DFT results

According to G0W0@r2SCAN + r2SCAN relaxation energies, a substitutional Ni impurity at the Ba site in tetragonal perovskite BaTiO3 (remark: the perfect host is probably unstable at 0 K; less sure for a partly filled d or f shell; the host's gap is unsure; a doubtful quasiparticle; not converged with the cell's size; not checked against measurements) has a charge-state transition level (+/0) referenced to the VBM of 1.56 eV.
At the RPBE ΔSCF on r2SCAN+rVV10 geometries level, an O atom (bonded to Ru) of intact adsorbed RuO4 on 0.25 ML O(hcp)/Ru(0001)-(2×2) (0.99 nm⁻² coverage) (remark: not checked against measurements; partly dissociated, with a bond stretched by over 18%; at best metastable, as a reacted form is lower) shows an O 1s binding energy shift relative to O bonded to Ru in gas-phase RuO4 (work function of the adsorbate-free surface added) of -4.39 eV.
According to PBEsol, cubic rocksalt (B1) ZnO with 25% calcium substitution on the cation sublattice (fully relaxed, single Zn36Ca12O48 SQS) (remark: the same calculation in r2SCAN+rVV10 missed its lab check) has a ΔE vs. wurtzite (B4) of 103.1 meV per formula unit.
At the PBEsol on HSE06 geometries level, a Se-vacancy complex in diamond cubic Si (Fd-3m) (charge 0, spin 1, about C3v symmetry, nucleus: Si with 3 Si at 2.35 to 2.37 Å, with the most spin, mean of 3 alike) (remark: the ground state is unsure; the isotropic part lacks core polarization) shows a Si-29 contact hyperfine constant of -198 MHz and a silicon-29 dipolar hyperfine coupling constant (A∥ − A_iso)/2 of -14.1 MHz.
According to scalar-relativistic LDA, a pair of neutral Sc and Zr atoms in vacuum (lowest state found, impact parameter b = 0, vs. Ecm) (remark: not checked against measurements) has a closest-approach distance at 1000 eV of 0.567 Å and a closest-approach distance at 3000 eV of 0.3895 Å.
According to r2SCAN with spin–orbit coupling, ScNiSn (P-62m) (r2SCAN lattice parameters and atomic positions) has a resistivity–mean free path product for transport along a, constant-λ approximation of 161 ×10⁻¹⁶ Ω m², a (ρ₀λ)_c, constant mean free path of 10.0 ×10⁻¹⁶ Ω m² and a ρλ product (constant mean free path, from the direction-averaged conductivity) of 26.8 ×10⁻¹⁶ Ω m².
According to r2SCAN + T-matrix and Boltzmann transport, a substitutional Co impurity at the Al site in B3 AlP (defect conc. 1E20/cm3, q = -1, 3 unpaired e⁻, excl. free-carrier scattering) (remark: this method missed its lab check on dopants that give free carriers; leaves out scattering by the defect's spin or reorientation) has a κL (300 K, defect mass perturbation only) of 72.6 W m-1 K-1.
At the r2SCAN-D4//ωB97X-D3(BJ) level, gaseous ZrH2Cl (name: chlorodihydridozirconium) (remark: not checked against measurements; a structure keeps a stray imaginary mode) shows a vertical ionization energy of 7.89 eV, an adiabatic ionization energy of 7.48 eV and an EA_vert of 0.96 eV.
According to LAK on r2SCAN geometries, an O atom (neighbours Ga at 1.87 Å (which has 3 O), Zn at 2.00 Å (4 O), Zn at 2.04 Å (4 O), Zn at 2.36 Å (4 O); 2.7 Å from the defect) at an O vacancy holding one H (charge 0; as H on metal; the missing O was bonded to 1 Ga and 2 Zn; nearest metals Zn at 1.8 Å, Zn at 2.1 Å, Zn at 2.7 Å, Zn at 2.8 Å and Ga at 2.8 Å) in Ga-Zn-O in the amorphous phase (Ga:Zn at. ratio 1:5) (remark: not checked against measurements; a learned potential made the glass; the structure isn't a minimum in HSE06; this form is never the stable one in HSE06) has a ¹⁷O a_iso of -89.0 MHz, a ¹⁷O HFC tensor principal value of least magnitude of -67.0 MHz, an intermediate-magnitude principal value of the ¹⁷O hyperfine tensor of -68.0 MHz and a ¹⁷O hyperfine coupling Azz (largest-magnitude principal value) of -132 MHz.
According to HSE06, a complex of the N vacancy and a substitutional Sc impurity at the Ga site in wurtzite GaN (M_tot = 1 μ_B at q = +2, M_tot = 0 μ_B at q = +1) has a configuration-coordinate difference ΔQ between the q = +2 and q = +1 equilibrium geometries of 3.56 amu^½ Å and a largest single-atom relaxation between charge states +2 and +1 of 0.26 Å.
According to HSE06 on r2SCAN geometries, an H atom (neighbours Zn at 1.67 Å (which has 4 O), Zn at 1.74 Å (3 O); nearest O at 2.39 and 2.40 Å) with the most spin in its sphere at interstitial H (charge 0; as H on metal; nearest metals Zn at 1.7 Å, Zn at 1.7 Å, Zn at 2.4 Å, Zn at 2.5 Å and Zn at 2.9 Å) in In-Zn-O in the amorphous phase (In:Zn at. ratio 1:5) (remark: a learned potential made the glass; the structure isn't a minimum in HSE06; this form is never the stable one in HSE06) has a spin-up minus spin-down s-electron count in the atomic PAW sphere of 0.202 electrons.
At the RPBE on r2SCAN geometries level, Mo_Ta substitutional defect in amorphous Ta4N5 (avg. over sites) (remark: not checked against measurements; a learned potential made the glass) shows a substitution energy relative to bulk Mo and bulk Ta of 1.24 eV.